Computed values

Task: estimate the r2SCAN result for Sc₃Cu₂Ga (space group P-3m1, No. 164).
Answer: volume-specific absorption cross-section σ_abs/V of a small sphere in H₂O (400–700 nm) 19 μm²/μm³ and volume-specific absorption cross-section σ_abs/V of a small sphere in H₂O (700–1350 nm) 9.9 μm²/μm³

Task: estimate the r2SCAN+rVV10 result for Rb₂SnI₂Cl₂ (space group I4/mmm, No. 139).
Answer: n(Rb 4p) per atom summed over filled states 6.0, rubidium 4p band centre (filled states only, valence band top at zero) -11.47 eV, n(Sn 5s) per atom summed over filled states 1.9, tin 5s band centre (filled states only, valence band top at zero) -5.76 eV, n(Sn 5p) per atom summed over filled states 1.5 and n(I 5p) per atom summed over filled states 5.6

Task: estimate the r2SCAN+rVV10 shifted to the HSE06 gap result for Rb₂CaCuCl₅ (space group Cmc2₁, No. 36).
Answer: direct absorption onset at α = 1 μm⁻¹ 4.18 eV, calculated offset of the absorption onset above the band gap 0.10 eV, direct absorption onset at α = 10 μm⁻¹ 5.86 eV, optical absorption coefficient for vertical transitions at a wavelength of 589 nm 0.00 per μm and ideal solar cell efficiency for a 0.5 μm thick absorber with direct absorption only 0.0 %

Task: estimate the r2SCAN+U result for Ag₃Cd₂PuO₆ (space group C2/m, No. 12).
Answer: n(Ag 4d) per atom summed over filled states 9.7, silver 4d band centre (filled states only, valence band top at zero) -2.89 eV, n(Cd 4d) per atom summed over filled states 9.9, cadmium 4d band centre (filled states only, valence band top at zero) -7.10 eV, n(Pu 6d) per atom summed over filled states 1.6 and plutonium 6d band centre (filled states only, valence band top at zero) -4.18 eV

Task: estimate the r2SCAN result for famatinite-type Cu₃AsSe₄.
Answer: 3d-projected local density of states at the Fermi level per eV per copper atom 0.19, 4s-projected local density of states at the Fermi level per eV per arsenic atom 0.11, 4p-projected local density of states at the Fermi level per eV per arsenic atom 0.027 and 4p-projected local density of states at the Fermi level per eV per selenium atom 0.27

Q: What does r2SCAN give for La₆NiSn₂ (space group Fm-3m, No. 225)?
A: The CIE 1976 lightness is 75, the colour parameter a* is 7, the CIELAB yellow-blue coordinate b* is 0.00 and the chroma C* is 7.

Task: estimate the r2SCAN+U result for Ca₃Fe₂Hf₂SiO₁₂ (space group I4₁/acd, No. 142).
Answer: average electron effective mass 46.00 m_0

Task: estimate the r2SCAN+rVV10 result for Cs₂CeBi₂Se₆ (space group C2/m, No. 12).
Answer: bismuth 6s band centre (filled states only, valence band top at zero) -9.77 eV, n(Bi 6p) per atom summed over filled states 2.2, n(Se 4p) per atom summed over filled states 4.7 and selenium 4p band centre (filled states only, valence band top at zero) -1.51 eV

Q: What does r2SCAN+U give for MnV₂TeO₇ (space group P-1, No. 2)?
A: The slope of Eg versus pressure is -0.3 meV/GPa, the calculated dE_g/d ln V is 0.02 eV, the calculated rate of change of the minimum vertical gap with the natural logarithm of volume is -0.18 eV, the volume scaling exponent of the magnetic moment is 0.04 and the inverse volume compressibility is 62.1 GPa.

Q: What does r2SCAN give for MnP₃ (space group Pnma, No. 62)?
A: The plasma energy ħω_p is 2.46 eV, the root-mean-square Fermi velocity is 2.77 ×10⁵ m/s, the electrical resistivity times electron MFP is 25.7 ×10⁻¹⁶ Ω m², the plasma frequency along the direction where it is lowest is 1.42 eV, the ωp,max is 3.57 eV and the ρ × λ (best axis) is 13.1 ×10⁻¹⁶ Ω m².

Q: What does r2SCAN+rVV10 give for Ti₂SbSe₆ (space group C2/m, No. 12)?
A: The R(450 nm) is 31 %, the R(550 nm) is 29 %, the R(633 nm) is 34 % and the R(650 nm) is 34 %.

Task: estimate the r2SCAN result for AgInO(SeO4) (space group C2/c).
Answer: E above hull 47 meV atom⁻¹, atomization energy per atom 3.69 eV per atom and ρ 5.63 g/cm^3

Q: What does r2SCAN+rVV10 give for Ba5Ti2As6 (space group Pbam)?
A: The electric field gradient Vzz at Ti is -2.04 ×10²¹ V/m², the ηQ(Ti) is 0.75, the abs(CQ) for Ti is 12.2 MHz and the highest pure quadrupole resonance frequency of titanium is 2.46 MHz.

Task: estimate the r2SCAN result for Rb₃Ca₂RhO₆ (space group C2/m, No. 12).
Answer: calculated VBM–CBM gap 0.3 eV

Q: What does r2SCAN give for In₂AlCrS₆ (space group C2/c, No. 15)?
A: The energy offset ΔE to the next same-spin valence band is 0.00 eV.

Q: What does r2SCAN+rVV10 give for the 121Sb Mössbauer spectrum of Sr3Hg2Sb4 (space group C2/m)?
A: The average Mössbauer isomer shift (IS) referenced to InSb is 0.02 mm/s.

Q: What does r2SCAN give for Ca₂Ni₂In (space group Cmmm, No. 65)?
A: The electric field gradient Vzz at Ca is -1.97 ×10²¹ V/m², the ηQ(Ca) is 0.77, the abs(CQ) for Ca is 1.95 MHz, the highest pure quadrupole resonance frequency of calcium is 0.391 MHz, the electric field gradient Vzz at Ni is 0.96 ×10²¹ V/m² and the ηQ(Ni) is 0.32.

Task: estimate the r2SCAN result for La₄RuSn (space group C2/c, No. 15).
Answer: N(EF) with SOC 0.77 per eV per atom

Q: What does r2SCAN give for Rh₄PtZn₂Sn (space group P4/mmm, No. 123)?
A: The absorptive part of the interband relative permittivity at 3 eV is 14 and the absorptive part of the interband relative permittivity at 5 eV is 6.4.

Task: estimate the r2SCAN result for M-EuTaO₄.
Answer: n-type DOS effective mass 6.8 m_0, effective DOS Nc (T = 300 K) 4.4e+20 cm⁻³, energy offset of the next same-spin conduction band 0.00 eV, energy separation to the opposite-spin conduction band minimum 3.59 eV, effective mass of holes 3.2 m_0 and valence band DOS mass 2.1 m_0

Q: What does r2SCAN give for Mg₂Ir₃Sn (space group R-3m, No. 166)?
A: The volume per atom is 18 A^3/atom.

Task: estimate the r2SCAN result for Cu₃Au₄Ga₂ (space group C2/m, No. 12).
Answer: plasma energy ħω_p 7.63 eV, root-mean-square Fermi velocity 10.7 ×10⁵ m/s, electrical resistivity times electron MFP 9.28 ×10⁻¹⁶ Ω m², plasma frequency along the direction where it is lowest 6.91 eV, ωp,max 8.33 eV and ρ × λ (best axis) 7.93 ×10⁻¹⁶ Ω m²

Q: What does r2SCAN give for TiIr₂Pd (space group P4/mmm, No. 123)?
A: The heat of formation is -0.7 eV per atom.

Q: What does r2SCAN+U give for Tl₂NpF₆ (space group Cmcm, No. 63)?
A: The n(Np 5f) per atom summed over filled states is 3.6, the neptunium 5f band centre (filled states only, valence band top at zero) is -0.94 eV, the n(F 2p) per atom summed over filled states is 5.5 and the fluorine 2p band centre (filled states only, valence band top at zero) is -3.52 eV.

Q: What does r2SCAN give for Zr₅VSb₂ (space group I4/mcm, No. 140)?
A: The abs(CQ) for Sb is 174 MHz and the highest pure quadrupole resonance frequency of antimony is 46.0 MHz.

Task: estimate the r2SCAN result for SrPt2Au4 (space group I4/mmm).
Answer: volume-specific absorption cross-section σ_abs/V of a small sphere in H₂O (400–700 nm) 19 μm²/μm³ and volume-specific absorption cross-section σ_abs/V of a small sphere in H₂O (700–1350 nm) 5.0 μm²/μm³

Task: estimate the r2SCAN result for LiPb₂SbS₄ (space group Imma, No. 74).
Answer: volume-specific absorption cross-section σ_abs/V of a small sphere in H₂O (400–700 nm) 9.7 μm²/μm³ and volume-specific absorption cross-section σ_abs/V of a small sphere in H₂O (700–1350 nm) 2.1 μm²/μm³

Task: estimate the r2SCAN+rVV10 result for NbAt4 (space group C2/m).
Answer: volume per atom 39 A^3/atom

Task: estimate the r2SCAN result for HoPt₂Si (space group Pnma, No. 62).
Answer: mean Bader charge on holmium atoms 1.74 e, mean Bader charge on platinum atoms -1.21 e and mean Bader charge on silicon atoms 0.69 e

Q: What does r2SCAN give for CrIrPt2 (space group P4/mmm)?
A: The plasma energy ħω_p is 6.30 eV, the root-mean-square Fermi velocity is 4.55 ×10⁵ m/s, the electrical resistivity times electron MFP is 6.25 ×10⁻¹⁶ Ω m², the plasma frequency along the direction where it is lowest is 6.10 eV, the ωp,max is 6.68 eV and the ρ × λ (best axis) is 5.61 ×10⁻¹⁶ Ω m².

Task: estimate the r2SCAN+U result for Pb3Fe2(PO4)4 (space group P21/c).
Answer: electron effective mass along [001] 29 m_0

Task: estimate the r2SCAN+rVV10 result for C₁₆H₁₄N₂O₄ (space group P-1, No. 2).
Answer: electron mass 21° off the [1−11] direction 0.82 m_0, electron mass 5° off the [111] direction 2.6 m_0 and electron mass 26° off the [10−1] direction 18 m_0